Simulation summary

ωB97M-V/SMD//B3LYP-D4 gives the attack of OH⁻, accompanied by N(CH3)4⁺, that cleaves the Si–Ge bond of Si(GeH3)2(OH)-GeH3 (a molecular model of SiGe) in water (reactants plus 3 explicit H2O, preformed etchant complex conc. 1 M, associative mechanism) (remark: this method missed its lab check; the change with temperature is unreliable; ωB97M-V's barriers for Ge and SiGe are far above those from measured etch rates) an activation free energy at 80 °C (largest rise from the reactants or any earlier minimum) of 57.3 kJ mol⁻¹ and a log10 of the Eyring rate constant per bond (s⁻¹) at 80 °C and 1 M preassociated etchant of 4.4.
r2SCAN+rVV10 predicts that magnesium-doped tetragonal HfO2 (space group P42/nmc) with Mg on 6.25% of its cation sites and compensating vacancies on 3.12% of its O sites (epitaxially strained to the (001) plane of the polar phase at -2% biaxial strain, in its own lowest-energy orientation, single Hf30Mg2O62 SQS) (remark: the tetragonal cell is distorted, and is tetragonal only on average) has a mean q_B(Mg) of 1.76 e, a mean q_B(Hf) of 2.73 e and a mean q_B(O) of -1.38 e.